Calculated properties

crystal; symmetry; case; theory; remark; electron work function [eV]
SnTa; -; slab cut parallel to the (001) plane, thickness t ≈ 11 Å; TM; -; 4.1
Al2MoZr3N2; No. 156; (11-20) face, d_slab = 6.4 Å; DFT-LDA; -; 3.5
TaSn3S4Se4; Pm; sheet, 2 layers; rVV10; doubtful; 5.7
La6NO5; No. 12; (010) face, d_slab = 5.4 Å; HSE; -; 2.6
In2GaTe3; C2/m; (100) surface, 6.4 Å film; DFT-LDA; -; 4.8
NbHfCS; No. 187; (11-20) face, d_slab = 5.0 Å; HSE; -; 3.6
VIn2O5; No. 63; (001) face, d_slab = 5.1 Å; r2SCAN+D3(BJ)-ATM; -; 3.3
ZrTiSn; -; (001) film, about 8 Å thick (on the ordered crystal's own axes), with Pb for the outermost Sn; PBEsol+SOC; -; 3.6
Hf3Sb; No. 82; (100) face, d_slab = 11.1 Å; r²SCAN; -; 3.6
hexagonal SnTi3; -; (10-11) face, d_slab = 3.4 Å; DFT-LDA; -; 3.4
TiBi2; I4/mcm; (101) surface, 6.7 Å film; r2SCAN+rVV10; -; 4.2
Mo2WNbC2; No. 4; (001) face, d_slab = 6.1 Å; SOGGA; -; 3.9